- (001)Si/SiO2 structure (model no. 2), O vacancy (charge 0; 0.9 Å into the Si from the interface; nearest its centre are Si at 1.3 Å, Si at 1.4 Å and O at 2.1 Å) in a stack: PBEsol on HSE06 geometries (remark: atoms' shifts narrowly missed their lab check; one small model of the interface) initial-state contribution to the defect-induced Si 2p binding-energy shift of an atom 3.3 Å from the defect's center 0.11 eV, initial-state contribution to the defect-induced Si 2p binding-energy shift of an atom 3.4 Å from the defect's center 0.08 eV, initial-state contribution to the defect-induced O 1s binding-energy shift of an atom 3.6 Å from the defect's center 0.00 eV, initial-state contribution to the defect-induced Si 2p binding-energy shift of an atom 3.6 Å from the defect's center 0.10 eV, initial-state contribution to the defect-induced Si 2p binding-energy shift of an atom 3.7 Å from the defect's center -0.08 eV, initial-state contribution to the defect-induced O 1s binding-energy shift of an atom 3.8 Å from the defect's center 0.01 eV
- polar-face SiO2/4H-SiC interface model 2, Si dangling bond (backed by three C) (charge 0; spin moment 1 μB; 0.8 Å into the 4H-SiC from the interface at the Si face (0001) of 4H-SiC; nearest its centre are Si at 0.0 Å, C at 1.9 Å and C at 1.9 Å) in a stack: PBEsol on HSE06 geometries (remark: atoms' shifts narrowly missed their lab check; one small model of the interface) initial-state contribution to the defect-induced Si 2p binding-energy shift of an atom 0.0 Å from the defect's center 0.29 eV, defect-induced initial-state C 1s binding-energy shift averaged over 2 atoms 1.9 Å from the defect center (lower-valued of 2 site types at that distance) 0.11 eV, initial-state contribution to the defect-induced C 1s binding-energy shift ΔEB of an individual atom 1.9 Å from the defect center (algebraically higher of 2 distinct shifts at that distance) 0.16 eV, defect-induced initial-state Si 2p binding-energy shift averaged over 2 atoms 3.0 Å from the defect center (lower-valued of 2 site types at that distance) -0.01 eV, initial-state contribution to the defect-induced Si 2p binding-energy shift ΔEB of an individual atom 3.0 Å from the defect center (algebraically higher of 2 distinct shifts at that distance) 0.05 eV, defect-induced Si 2p core-level binding energy shift (initial-state approximation, mean of 6 atoms at 3.1 Å from the defect centre) 0.01 eV
- La-doped HfO2/SiO2/Si(001), Si dangling bond (backed by two Si and one O) (charge -1; 0.2 Å into the Si from the Si/SiO2 interface at the channel's upper face; nearest its centre are Si at 0.0 Å, O at 1.7 Å and Si at 2.4 Å) in a stack: PBEsol on HSE06 geometries (remark: atoms' shifts narrowly missed their lab check; one small model of the interface) initial-state contribution to the defect-induced Si 2p binding-energy shift of an atom 0.0 Å from the defect's center -1.08 eV, initial-state contribution to the defect-induced O 1s binding-energy shift of an atom 1.7 Å from the defect's center -0.72 eV, defect-induced Si 2p core-level binding energy shift (initial-state approximation, mean of 2 atoms at 2.4 Å from the defect centre) -0.47 eV, initial-state contribution to the defect-induced Si 2p binding-energy shift of an atom 3.2 Å from the defect's center -0.38 eV, initial-state contribution to the defect-induced O 1s binding-energy shift of an atom 3.4 Å from the defect's center -0.10 eV, defect-induced initial-state O 1s binding-energy shift for one atom 3.7 Å from the defect center (lower-valued of 2 site types at that distance) -0.21 eV
- Si(001)–Si4O5N2 interface, Si dangling bond (backed by three Si, a centre of the Pb family) with added F (charge 0; 0.9 Å into the Si from the interface; nearest its centre are F at 0.8 Å, Si at 0.8 Å and Si at 2.5 Å) in a stack: PBEsol on HSE06 geometries (remark: atoms' shifts narrowly missed their lab check; one small model of the interface) initial-state contribution to the defect-induced Si 2p binding-energy shift of an atom 0.8 Å from the defect's center 0.89 eV, initial-state contribution to the defect-induced Si 2p binding-energy shift of an atom 2.5 Å from the defect's center 0.00 eV, defect-induced Si 2p core-level binding energy shift (initial-state approximation, mean of 2 atoms at 2.6 Å from the defect centre) -0.04 eV, initial-state contribution to the defect-induced N 1s binding-energy shift of an atom 3.0 Å from the defect's center 0.07 eV, initial-state contribution to the defect-induced O 1s binding-energy shift of an atom 3.3 Å from the defect's center -0.11 eV, initial-state contribution to the defect-induced N 1s binding-energy shift of an atom 3.3 Å from the defect's center 0.04 eV